Computed values

When VTaC2 [R-3m] is calculated with r2SCAN, the G-modulus is 223 GPa and the modulus of elasticity in tension is 533 GPa.
We ran r2SCAN+rVV10 on Sr3As4O12Cl2 [P-3] and found that its G-modulus is 27 GPa and its modulus of elasticity in tension is 69 GPa.
When ReZrB3 [Cmcm] is calculated with r2SCAN, the B_0 is 285 GPa.
We ran HSE06 on RbBC7 [P-6m2] and found that its calculated direct gap E_g^dir is 0.63 eV.
We ran r2SCAN+rVV10 on CuBaLi3Te3 (012) [Pmm2] and found that its E_surf is 0.39 J/m².
When Li24Zr6O29 [Cm] is calculated with r2SCAN+rVV10, the volume per atom is 9.4 Å³ per atom.
We ran r2SCAN on Li2PO3F [R-3] and found that its density is 2.31 g cm⁻³, its energy above the lowest-energy combination of other phases is 32 meV atom⁻¹ and its atomisation energy per atom is 4.91 eV/atom.
We ran r2SCAN on B1 lanthanum monoarsenide (100) and found that its E_surf is 0.63 J/m².
When ZnCo4 [I4/m] is calculated with r2SCAN, the ΔH_f is 0.04 eV/atom.
We ran r2SCAN on Y2Ba3P4 [C2/c] and found that its density is 4.50 g cm⁻³, its energy above the lowest-energy combination of other phases is 56 meV atom⁻¹ and its atomisation energy per atom is 4.57 eV/atom.
When Pt2CoTe4 [P3m1] (no spin) is calculated with r2SCAN+rVV10, the ΔH_f is -0.26 eV/atom.
We ran diffusion Monte Carlo on cohesion (with LDA's fixed nodes) on Li2KCs2I5 [C2/m] and found that its DMC cohesive energy is 2.91 eV/atom.
We ran r2SCAN on PdNb2Sc [P4mm] and found that its density is 7.79 g cm⁻³, its energy above the lowest-energy combination of other phases is 13 meV atom⁻¹, its atomisation energy per atom is 5.69 eV/atom and its total density of states (TDOS) at E_F is 0.98 per eV per atom.
We ran r2SCAN on Co4Fe9 (110) [I4/m] and found that its E_surf is 2.77 J/m².
We ran r2SCAN0 on Sm2La3Ca11O14 [P4mm] and found that its energy above the lowest-energy combination of other phases is 43 meV atom⁻¹.
When MoAl2O6 [P4_2/mnm] is calculated with r2SCAN, the density is 4.73 g cm⁻³, the energy above the lowest-energy combination of other phases is 60 meV atom⁻¹ and the atomisation energy per atom is 6.03 eV/atom.
When HoCdMnScO6 [Pm] is calculated with r2SCAN+U, the ΔH_f is -2.83 eV/atom.
We ran r2SCAN+rVV10 on Ru3As2 [P2_1/c] and found that its ΔH_f is -0.21 eV/atom.
We ran r2SCAN on Ti11Co2NiC11 [P4/mmm] and found that its ΔH_f is -0.82 eV/atom.
When the (02-21) surface plane of CaSiO3 (monocalcium silicate) [R-3] is calculated with r2SCAN (remark: perhaps lowered by a distortion), the E_surf is 1.05 J/m².
When MnHf6Sb2 [P-62m] is calculated with r2SCAN, the net magnetic moment μ is 0.00 Bohr magnetons per atom.
When CuCaO2 [P4/mmm] is calculated with r2SCAN+U, by a search for non-collinear orders, the M_tot (noncollinear) is 0.00 μB per formula unit.
When Ti5Hf2 [R-3m] is calculated with PBEsol, the net magnetic moment μ is 0.00 Bohr magnetons per atom.
When cuprite red copper oxide (no spin) is calculated with r2SCAN+rVV10, the density is 6.28 g cm⁻³ and the atomisation energy per atom is 4.19 eV/atom. Experimentally, Cu2O (Pn-3m) has a cohesive energy of 1094.4 kJ/mol, or 3.7809 eV per atom (standard enthalpy of atomisation at 298 K). Experimentally, Cu2O (cubic, Pn-3m) has a density of 6 g/cm³.